Computed values

Formula & Space group & System & Method & Result \\
\hline
Nb3Si2 & P4/mbm & As substituting for Si, 1 in 12 & DFT (r2SCAN) & lattice constant a 6.732 Å; lattice constant c 3.521 Å; mean distance from the doped site to its 9 nearest neighbours 2.663 Å; change in volume per atom 0.463 % \\
Cs3FeBr5 & I4/mcm & Se substituting for Br (next to 1 Fe), 1 in 20 & DFT (r2SCAN) & net spin moment of the cell 17 μB; largest spin moment on one atom 3.705 μB \\